Calculations on a vacancy on the Si sublattice paired with a vacancy on the C sublattice in 3C-SiC (3C polytype, charge +1, spin 3/2, about C3v symmetry, nucleus: C with 3 Si at 1.84 to 1.85 Å, with the most spin, mean of 3 alike) with DD-PBE0 on HSE06 geometries (remark: a state with opposed spins is lower; not HSE06's ground state) yield an isotropic ¹³C hyperfine coupling constant of 33.3 MHz, a dipolar ¹³C hyperfine coupling constant T (A∥ = a_iso + 2T) of 21.1 MHz and a spin density integrated over the atom's Voronoi cell of 0.752 electrons.